tetragonal Ni4RhGa5 in P4/mmm, #123 / DFT (r2SCAN) / states at the Fermi level per eV per atom of its element (Ni 3d) 0.49 / states at the Fermi level per eV per atom of its element (Rh 4d) 0.39 / states at the Fermi level per eV per atom of its element (Ga 4s) 0.044 / states at the Fermi level per eV per atom of its element (Ga 4p) 0.21
tetragonal Ba6Hf5S16 in I4/mmm, #139 / r2SCAN+rVV10 shifted to the HSE06 gap / refractive index at long wavelengths 2.66 / electronic permittivity 7.07 / refractive index at 589 nm 3.10 / birefringence at long wavelengths 0.009 / birefringence at 589 nm 0.001 / onset of direct absorption at 1 per μm 1.96 eV